DFT results

When Al4In2N5As in P1 is calculated with DFT (r2SCAN), the E_mix (ref. In6N5As and Al6N5As, both P31m) is 22.15 meV/atom.